Ni3Nb2Si Laves phase by DFT-r2SCAN -> permittivity at 633 nm (ε1) -0.48, permittivity at 633 nm (ε2) 27
Bi4ZrHf [No. 97] by r2SCAN+rVV10 -> permittivity at 633 nm (ε1) 13, permittivity at 633 nm (ε2) 30